Computed values

FeCoPt2B4 in Pm by LDA -> atomic volume 9.1 Å³ per atom
YMg₃Si₂ in P6/mmm, at 1 GPa by PET-MAD-S 1.6 (machine-learned potential) -> atomic volume 20.4 Å³ per atom
YScNb₂O₈ in P1, -1.5% uniaxial strain along [010] by PBE -> longest center-to-vertex distance in the Y coordination polyhedron 2.383 angstrom, mean transverse normal strain 0.394 %
ordered Ga₀.₂₅Al₀.₇₅Sb₀.₅As₀.₅ in Pm by r²SCAN (remark: without LO-TO splitting) -> maximum zone-center phonon frequency (no LO-TO splitting) 353 cm⁻¹
Mg₅CuO₆ in Cmmm, at 5 GPa by PBEsol -> atomic volume 9.0 Å³ per atom
Al₆P₅As in P4̄m2 by GFN1-xTB (tight binding) -> G_Hill 36.15 GPa, Hill Young's modulus EH 92.42 GPa, elastic constant C11 125.2 GPa, elastic constant C12 29.57 GPa, elastic constant C13 53.53 GPa, elastic constant C33 101.3 GPa
NbAl3 in Cmmm by LAK -> atomic volume 16.5 Å³ per atom
HfPtSe4 in C2/m, -2% biaxial strain in the (100) plane by r2SCAN+rVV10 -> elastic strain energy 7.964 meV/atom, average in-plane stress (tensile positive) -2.686 GPa
SrPbRu2O6 in I-42m by WC -> mean density of states in a window of roughly ±0.2 eV centred on EF 0.530 states/eV per atom, electron spin polarization in an energy window around EF -29.41 %, largest atomic spin magnetic moment 1.148 μ_B
B2 CoTi in Pm-3m by r²SCAN -> total magnetic moment per atom 0.44 μB per atom
KLaSiS₄ in P2₁/m, -1.5% uniaxial strain along [100], other dimensions held by r²SCAN -> calculated energy gap 3.11 eV
In2Ge2O7 in Fd-3m, at 6 GPa by PBEsol -> low-frequency dielectric constant 17.4
ordered GaSe₀.₅S₀.₅, 2D sheet, -0.5% biaxial strain in its plane by PET-OMAD-S (machine-learned potential) -> elastic strain energy 0.433 meV/atom, average in-plane stress (tensile positive) -0.486 N/m
NbRuC in P6̄2m by vdW-DF (remark: doubtful: it includes the strain energy of another functional's geometry) -> formation energy per atom 0.04 eV atom⁻¹
InGa₅P₃Sb₃ in Cm by PET-OMat-S (machine-learned potential) -> G_Hill 32.50 GPa, Hill Young's modulus EH 80.99 GPa, νH 0.246, HV (empirical estimate) 4.908 GPa, speed of sound (longitudinal, polycrystalline) 4.446 km/s, polycrystalline shear wave velocity 2.581 km/s
ordered Si₀.₅Sn₀.₅ in P3m1, -1% biaxial strain in the (0001) plane by PBEsol (remark: doubtful: the gap is so narrow that the bands may be inverted) -> me* 0.17 m_e